Crystal & Space group & Functional & me* [m₀] \\
\hline
Tl3La(BO3)4 & No. 155 & DFT (r2SCAN) & 0.59 \\
CsTlCaCl6 & No. 149 & r²SCAN+rVV10 & 1.50 \\